Simulation summary

Calculations on a neutral Pt vacancy (site 6 of 8) in Fe5Co3Pt8 (Pm) (32-atom cell, from the pure elements) with DFT-PBEsol yield an E_form of 2.45 eV.